Simulation summary

Calculations on NbMnIr6 [P-6m2, No. 187] with r²SCAN yield a 4d-projected electron count per Nb site in the occupied bands of 4.2, an EF-referenced center of mass of the occupied Nb 4d partial DOS of -3.49 eV, a 3d-projected electron count per Mn site in the occupied bands of 5.6, an EF-referenced center of mass of the occupied Mn 3d partial DOS of -2.73 eV, a 5d-projected electron count per Ir site in the occupied bands of 7.9 and an EF-referenced center of mass of the occupied Ir 5d partial DOS of -3.55 eV.

Calculations on Ba5Er2Al2ZrO13 [P63/mmc, No. 194] with r²SCAN yield a density of 5.97 g/cm3.